Compound & Symmetry & Case & Method & Remark & ¹³C hyperfine A-tensor eigenvalue closest to zero [MHz] & Intermediate-magnitude principal value of the ¹³C hyperfine tensor [MHz] & Principal ¹³C hyperfine coupling constant of largest magnitude [MHz] & Core polarisation term of the ¹³C isotropic HFCC [MHz] \\
\hline
C & Fd-3m & Be on C's site next to Sn on C's site, charge -1, spin 1/2, about C3v symmetry, nucleus: C with 3 C at 1.50 to 1.51 Å and 1 Sn at 1.93 Å, 3.3 Å from the atom with the most spin, mean of 3 alike & HSE06 & - & 11.4 & 11.6 & 19.6 & -2.38 \\
4H-silicon carbide & - & Ti_Si–Mg_Si pair, 4H polytype, charge 0, spin 1, on the quasi-cubic site of Si and the quasi-cubic site of Si, about C1 symmetry, nucleus: C with 3 Si at 1.83 to 1.85 Å and 1 Mg at 2.12 Å, 3.43 Å from the atom with the most spin & HSE06 & the ground state is unsure & 2.69 & 3.71 & 40.3 & -14.6 \\